{"compound": "Bi3Nb12WO36", "space_group": "P1", "method": "r²SCAN", "enthalpy of formation [eV/atom]": -2.6}
{"compound": "tetragonal La4Ga2O (lanthanum gallium oxide)", "space_group": "I4/mmm", "method": "r²SCAN", "compression modulus [GPa]": 59}
{"compound": "Ti3WC4", "space_group": "R-3m", "method": "GGA-PBEsol", "volume per atom [A^3/atom]": 10}
{"compound": "tellurobismuthite (Bi2Te3)", "method": "the RPA on parting layers (on PBEsol's orbitals, with r²SCAN+rVV10's spacing and relaxation)", "RPA interlayer binding energy [meV/Å^2]": 19.8}
{"compound": "anti-ThCr2Si2-type BiGd2O2", "method": "r²SCAN", "enthalpy of formation [eV/atom]": -2.9}
{"compound": "orthorhombic intermetallic La3Pt4Zn4", "space_group": "Immm", "system": "(011) face", "method": "r²SCAN", "surface energy per unit area [J/m²]": 1.0}
{"compound": "tetragonal ordered Mg0.4Zn0.6Se0.2S0.8", "space_group": "I-4m2", "method": "HSE", "calculated direct band gap [eV]": 3.58, "calculated band-gap energy (incl. SOC) [eV]": 3.51}
{"compound": "monoclinic Cu2HfTe3 (copper hafnium telluride)", "space_group": "C2/m", "method": "HSE06 with spin-orbit coupling", "calculated energy gap [eV]": 0.3}
{"compound": "Mo2CoB2", "space_group": "Immm", "system": "(013) surface, no spin", "method": "r²SCAN", "surface energy per unit area [J/m²]": 3.4}
{"compound": "trigonal Cl7SeV3", "space_group": "P3m1", "system": "(01-12) face", "method": "r²SCAN", "remark": "may be polar", "surface energy per unit area [J/m²]": 0.2}
{"compound": "orthorhombic intermetallic ErPdGa", "space_group": "Pnma", "system": "(101) face", "method": "RPBE", "remark": "on (101), next to Er", "RPBE energy barrier for O2 dissociation from the molecularly adsorbed state [eV]": 0.002}
{"compound": "tetragonal Ge2O6Zr", "space_group": "P4_2/mnm", "method": "r²SCAN+rVV10", "net magnetic moment μ [μB per atom]": 0.0}